Calculated properties

According to DFT (PBE), rhombohedral IrCo (space group R-3m) has a near-Fermi-level density of states (DOS, window half-width ≈ 0.4 eV) of 1.258 states/eV per atom and a highest spin magnetic moment among all atomic sites of 1.502 μB.

At the DFT (r2SCAN) level, monoclinic Nb<sub>2</sub>TiVO<sub>8</sub> (space group Cm) (-0.8% isotropic strain within the (001) plane) shows a near-Fermi-level density of states (DOS, window half-width ≈ 0.4 eV) of 0.220 states/eV per atom, a spin polarisation in the vicinity of the Fermi level of 51.73 % and a highest spin magnetic moment among all atomic sites of 1.339 μB.

According to DFT (PBEsol), orthorhombic NaTa<sub>2</sub>O<sub>5</sub> (space group Cmmm) has a near-Fermi-level density of states (DOS, window half-width ≈ 0.4 eV) of 0.164 states/eV per atom and a maximum phonon frequency at Γ (simulation cell) of 747.8 cm^-1.

According to BLYP, monoclinic Pt<sub>3</sub>Ni<sub>5</sub>Ge<sub>3</sub>Si<sub>5</sub> (space group Pm) (+1% isotropic strain within the (001) plane) has a near-Fermi-level density of states (DOS, window half-width ≈ 0.4 eV) of 0.294 states/eV per atom.